Computed values

LuCd2SbO6 in C2/m by HSE06+BSE → reflectivity at 589 nm 13.88 %, optical constant n at 589 nm 2.188
CoGe in P63/mmc by r2SCAN → reflectivity at 589 nm 46.26 %, optical constant n at 589 nm 2.131, extinction coefficient k at 589 nm 2.461, optical constant n at 193 nm 1.407, extinction coefficient k at 193 nm 2.597